According to PBEsol on HSE06 geometries, a complex of interstitial H and a La substitutional on Zr (H_i–La_Zr) in monoclinic zirconia (charge +1, spin 1/2, about C1 symmetry, nucleus: La with 7 O at 2.29 to 2.45 Å and 1 H at 2.86 Å, part of the defect, 2.35 Å from the atom with the most spin) (remark: a lower, rearranged state exists) has a net unpaired spin inside the atomic Voronoi polyhedron of 0.029 electrons.
At the rev-vdW-DF2 level, SiHI3* on Si-precovered Ni-terminated δ-Ni2Si(100) (cell axes ordered b < a < c, 15.3 Si per nm²) (1.05 nm² cell) shows a total net Bader charge summed over the adsorbate atoms of 0.01 e, a change in work function due to adsorption of -0.38 eV and a largest harmonic frequency of the adsorbed species of 2173 cm^-1.
At the r²SCAN level, a complex of a Zr substitutional on Hf and a S substitutional on O (Zr_Hf–S_O) in monoclinic hafnium oxide (#14) (charge 0, on the O site with 3 Hf at 2.04 to 2.14 Å) shows a net atomic charge from Bader analysis for one O atom 3.2 Å from the center of the defect of -1.35 e, a net atomic charge from Bader analysis for one O atom 3.3 Å from the center of the defect of -1.35 e, a net atomic charge from Bader analysis for one Hf atom 3.5 Å from the center of the defect of 2.65 e, a q_Bader(O) averaged over 2 atoms 3.5 Å from the defect center of -1.35 e, a net atomic charge from Bader analysis for one O atom 3.7 Å from the center of the defect of -1.30 e and a net atomic charge from Bader analysis for one O atom 3.8 Å from the center of the defect of -1.35 e.
According to r²SCAN ΔSCF on r²SCAN+rVV10 geometries, an Al atom (bonded to 2 C and Cl, and to O of the surface) of intact adsorbed AlMe2Cl on hydroxylated anatase TiO2 (001) facet with 4.7 singly coordinated OH groups per nm² (coverage 0.78 per nm²) (remark: its lab check passed, but had no case like this; the real surface's full reconstruction is left out; its calibration, in a metal, may not carry over; at best metastable, as a reacted form is lower) has an E_B(Al 2p3/2) (adsorbate-free surface E_vac = 0, calibrated to one experimental line) of 78.34 eV.